Simulation summary

- Mg6 S1 Se5 in C2/m: GAM elastic Debye temperature θ$_D$ 370.2 K
- Ga1 Ge4 Ni2 Sc4 in C2/m: DFT (r2SCAN) elastic Debye temperature θ$_D$ 428.5 K
- Bi3 Hf1 in Cmcm: DFT (r2SCAN) elastic Debye temperature θ$_D$ 161.3 K
- Ca1 Pb2 in Pnma: PET-MAD-S 1.6 (machine-learned potential) elastic Debye temperature θ$_D$ 112.2 K
- Co6 Fe4 Ni1 Pd5 in P$\bar{1}$: MACE-MPA-0 (machine-learned potential) elastic Debye temperature θ$_D$ 373.4 K
- As1 P1 Rh2 Ti2 in P$\bar{4}$m2: PET-OMAD-S (machine-learned potential) elastic Debye temperature θ$_D$ 382.4 K
- HT-TiPtGe in Pnma: DFT (PBEsol) elastic Debye temperature θ$_D$ 360.6 K
- Ba1 Ge1 Mg1 in Pnma: DFT (PBEsol) elastic Debye temperature θ$_D$ 246.2 K
- Al1 Ga1 Ni1 Y1 in Cmc2$_1$: HISS elastic Debye temperature θ$_D$ 417.7 K
- O4 Ti1 W1 in Pmc2$_1$: DFT (PBEsol) elastic Debye temperature θ$_D$ 317.2 K
- Zr2B in C2/m: DFT (PBEsol) elastic Debye temperature θ$_D$ 432.0 K
- Ga1 In1 N3 Y1 in P2$_1$: DFT (PBEsol) elastic Debye temperature θ$_D$ 382.9 K
- Ag2 Cd1 S2 Se2 Sn1 in P1: PET-OMAD-S (machine-learned potential) elastic Debye temperature θ$_D$ 179.1 K
- As1 Br6 K1 Li2 in R$\bar{3}$: DFT (PBEsol) elastic Debye temperature θ$_D$ 160.4 K
- O12 Pb1 Sn1 Sr8 in R$\bar{3}$: MACE-MPA-0 (machine-learned potential) elastic Debye temperature θ$_D$ 354.7 K
- Fr1 O4 Rb1 in C2/m: DFT (PBEsol) elastic Debye temperature θ$_D$ 153.3 K
- AgAlSiTe2Se2 in C2: hybrid DFT (HSE06) elastic Debye temperature θ$_D$ 210.9 K
- O2 Sb2 Sr2 Te3 in C2/m: MACE-MPA-0+D3(BJ) (machine-learned potential) elastic Debye temperature θ$_D$ 216.6 K
- Ba1 Br2 Hg1 O2 Pb1 in Cm: DFT (PBEsol) elastic Debye temperature θ$_D$ 164.4 K
- Cd1 Hg1 S1 Se2 Zn1 in P1: hybrid DFT (HSE06) elastic Debye temperature θ$_D$ 208.3 K
- Ag1 Au1 Zr2 in I4/mmm: DFT (PBEsol) elastic Debye temperature θ$_D$ 234.7 K
- Ge1 S5 Sc6 in C2/m: DFT (PBEsol) elastic Debye temperature θ$_D$ 498.5 K
- Ba1 In1 Zn1 in C2/m: DFT (PBEsol) elastic Debye temperature θ$_D$ 177.4 K
- MgCdS2 in P-4m2: PBEsol0 elastic Debye temperature θ$_D$ 273.0 K
- Ag1 Cu1 Ga2 Se3 Te1 in P1: hybrid DFT (HSE06) elastic Debye temperature θ$_D$ 234.6 K
- BaSrTiSnO6 in F-43m: rigid-ion Morse (force field) elastic Debye temperature θ$_D$ 537.4 K
- Fe1 Mn4 Ni5 in P2/m: MEAM (force field) elastic Debye temperature θ$_D$ 398.1 K
- Mg2 Ni1 Rh1 Sb2 in Ibam: DFT (PBEsol) elastic Debye temperature θ$_D$ 269.7 K
- CsRbAg6Te3S in Cm: MACE-MPA-0 (machine-learned potential) elastic Debye temperature θ$_D$ 113.0 K
- Ti1 Zn1 Zr4 in Cmmm: DFT (PBEsol) elastic Debye temperature θ$_D$ 266.4 K
- Ba4 In2 Se3 Te5 in P1: PET-OMAD-S (machine-learned potential) elastic Debye temperature θ$_D$ 149.1 K
- Au2 Cu1 Sr1 in R$\bar{3}$m: DFT (PBEsol) elastic Debye temperature θ$_D$ 197.6 K